Computed values

Within r2SCAN+rVV10, chlorine atom bound to the bare tantalum(110) surface (at an adsorbate coverage of 0.81 per square nanometre) (remark: this method missed its lab check) is found to have a binding energy to the surface (negative if bound) of -5.07 eV and an adsorption energy using one-half the total energy of free Cl<sub>2</sub> as the zero of -3.76 eV.
SiCl<sub>4</sub>/PtSi(011), Si-terminated, axes b < a < c was studied in rev-vdW-DF2 (remark: this method missed its lab check), where its ΔE<sub>ads</sub> (negative for stable adsorption) equals -0.39 eV and its energy of formation from HCl(g), SiH<sub>4</sub>(g) and H<sub>2</sub>(g) equals -3.54 eV.
Within HSE06-D3//r2SCAN+rVV10, MeCHO adsorbed on bare monoclinic WO3(001) (coverage 0.92 per nm², intact) is found to have a binding energy to the surface (negative if bound) of -1.07 eV.
Within rev-vdW-DF2, Rh(acac)(cod) adsorbed on Rh(111) precovered with 10.2 Si per nm² (1.57 nm² cell, acac: acetylacetonate, cod: 1,5-cyclooctadiene) (remark: this method missed its lab check on clean surfaces; a bond is so stretched that an adsorbate may be little more than its pieces; an adsorbed state may be short-lived) is found to have a ΔE<sub>ads</sub> (negative for stable adsorption) of -3.68 eV.
CO<sub>2</sub>(ads) on Si<sub>0.5</sub>Ge<sub>0.5</sub>(100)-(2×1)-H, with two H per dimer, one on each atom (coverage 0.82 × 10¹⁴ cm⁻², molecular state) was studied in rev-vdW-DF2//r2SCAN+rVV10 (remark: not checked against measurements; one random arrangement of the alloy), where its binding energy to the surface (negative if bound) equals -0.15 eV.
cyclo[CH(CH3)CH2CH2CH2CH2] adsorbed on Ru(0001) was studied in optB88-vdW//rev-vdW-DF2 (remark: the same calculation in rev-vdW-DF2 missed its lab check), where its ΔE<sub>ads</sub> (negative for stable adsorption) equals -0.85 eV and its E<sub>f</sub> (vs. CH<sub>4</sub>(g), H<sub>2</sub>(g)) equals 3.17 eV.
the β-Si<sub>3</sub>N<sub>4</sub>(0001) surface bearing 6.0 NH<sub>2</sub> and 6.0 NH per nm², with adsorbed ClF<sub>3</sub> (coverage 0.67 × 10¹⁴ cm⁻², molecular state) was studied in r2SCAN+rVV10 (remark: not checked against measurements; at best metastable, as a reacted form is lower in r2SCAN+rVV10), where its binding energy to the surface (negative if bound) equals -1.34 eV.
PhMe adsorbed on Mo(110) was studied in r2SCAN+rVV10//rev-vdW-DF2 (remark: the same calculation in rev-vdW-DF2 missed its lab check), where its ΔE<sub>ads</sub> (negative for stable adsorption) equals -2.87 eV and its E<sub>f</sub> (vs. CH<sub>4</sub>(g), H<sub>2</sub>(g)) equals 4.99 eV.
Within rev-vdW-DF2//r2SCAN+rVV10, amorphous InGaZnO<sub>4</sub> bearing 6.9 OH per nm², with adsorbed BF<sub>3</sub> (coverage 0.86 × 10¹⁴ cm⁻², molecular state) (remark: not checked against measurements; partly dissociated, with a bond stretched by over 18%; one small patch, and a learned potential made the glass; the surface is metastable, as it has a lower form; a bond of the surface opens) is found to have a binding energy to the surface (negative if bound) of -1.60 eV.
HNEt2 adsorbed on hydroxylated anatase TiO2(001), with 4.7 terminal OH per nm² (coverage 0.78 per nm², intact) was studied in ωB97M-V//r2SCAN+rVV10 (remark: not checked against measurements; the real surface's reconstruction is left out; at best metastable, as a reacted form is lower in r2SCAN+rVV10), where its binding energy to the surface (negative if bound) equals -1.22 eV.
amorphous HfO<sub>2</sub> bearing 6.7 OH per nm², with adsorbed CF<sub>2</sub> (coverage 0.84 × 10¹⁴ cm⁻², molecular state) was studied in ωB97M-V//r2SCAN+rVV10 (remark: not checked against measurements; partly dissociated, with a bond stretched by over 18%; one small patch, and a learned potential made the glass; at best metastable, as a reacted form is lower in r2SCAN+rVV10; a bond of the surface opens), where its binding energy to the surface (negative if bound) equals -1.50 eV.
SiMe3(NHSiMe3) adsorbed on TiN(111), with a full layer of O in the places of the next N, and H on one O in three (coverage 0.62 × 10¹⁴ cm⁻², molecular state) was studied in r2SCAN+rVV10 (remark: not checked against measurements; an idealized termination), where its binding energy to the surface (negative if bound) equals -1.04 eV.